{"compound": "NaYSnTe3", "space_group": "C2/m, monoclinic", "method": "r2SCAN+rVV10", "ΔH_f [eV/atom]": -1.13}
{"compound": "Mo3SeS5", "space_group": "Pna2_1, orthorhombic", "method": "HSE06+D3", "ΔH_f [eV/atom]": -0.93}
{"compound": "TaNbO5", "space_group": "Cc, monoclinic", "method": "r2SCANh", "ΔH_f [eV/atom]": -3.00}
{"compound": "Si8C8H3", "space_group": "P6_3, hexagonal", "method": "DFT (r2SCAN)", "ΔH_f [eV/atom]": -0.25}
{"compound": "beryllium diphosphide (BeP2)", "space_group": "P4_2/ncm, tetragonal", "method": "hybrid DFT (HSE06)", "ΔH_f [eV/atom]": -0.20}
{"compound": "MgGaAlO4", "space_group": "Imma, orthorhombic", "method": "DFT (r2SCAN)", "ΔH_f [eV/atom]": -2.82}
{"compound": "GaSi2P", "space_group": "R3m, rhombohedral", "method": "DFT (r2SCAN)", "ΔH_f [eV/atom]": -0.24}
{"compound": "Sc2Ni6Ga", "space_group": "C2/m, monoclinic", "method": "DFT (r2SCAN)", "ΔH_f [eV/atom]": -0.41}
{"compound": "molybdenum borocarbide (Mo2BC)", "space_group": "Cmcm, orthorhombic", "method": "DFT (r2SCAN)", "ΔH_f [eV/atom]": -0.28}
{"compound": "Mg8GeSb", "space_group": "P4mm, tetragonal", "method": "vdW-DF-cx", "ΔH_f [eV/atom]": -0.14}
{"compound": "LiMg4HgSi", "space_group": "P4/mmm, tetragonal", "method": "DFT (r2SCAN)", "ΔH_f [eV/atom]": -0.22}
{"compound": "ScAl3N4", "space_group": "P3m1", "method": "DFT (r2SCAN)", "ΔH_f [eV/atom]": -1.64}
{"compound": "Sn20Te9S30Cl20", "space_group": "P1, triclinic", "method": "r2SCAN+rVV10", "ΔH_f [eV/atom]": -0.64}
{"compound": "Ti4Ta2O13", "space_group": "C2/c, monoclinic", "method": "r2SCANh", "ΔH_f [eV/atom]": -3.25}
{"compound": "Pd2Pb5Te2", "space_group": "R-3m, rhombohedral", "method": "r2SCAN+rVV10", "ΔH_f [eV/atom]": -0.22}
{"compound": "Tl6Ge2O7", "space_group": "P-3", "method": "DFT (r2SCAN)", "ΔH_f [eV/atom]": -1.23}
{"compound": "Ga2TeSe2", "space_group": "Cc, monoclinic", "method": "r2SCAN+rVV10", "ΔH_f [eV/atom]": -0.58}
{"compound": "Fe2Ni3Al", "space_group": "Cmmm, orthorhombic", "method": "DFT (r2SCAN)", "ΔH_f [eV/atom]": -0.25}
{"compound": "HfGeTe", "space_group": "P4/nmm, tetragonal", "method": "r2SCAN+D4", "ΔH_f [eV/atom]": -0.77}
{"compound": "TlBaMg3V3O12", "space_group": "Imma, orthorhombic", "method": "DFT (r2SCAN)", "ΔH_f [eV/atom]": -2.74}
{"compound": "Mg2NiZnGe2", "space_group": "P-4m2", "method": "DFT-PBEsol", "ΔH_f [eV/atom]": -0.26}
{"compound": "SrPdH4", "space_group": "C2/c, monoclinic", "method": "r2SCAN+rVV10", "ΔH_f [eV/atom]": -0.48}
{"compound": "Al2SiO5", "space_group": "Pmmn, orthorhombic", "method": "DFT (r2SCAN)", "ΔH_f [eV/atom]": -3.19, "observed": "Al2SiO5 (sillimanite, Pnma): formation enthalpy -2587.8 kJ/mol (298 K)"}
{"compound": "WCrSi4", "space_group": "P6422", "method": "DFT (r2SCAN)", "ΔH_f [eV/atom]": -0.22}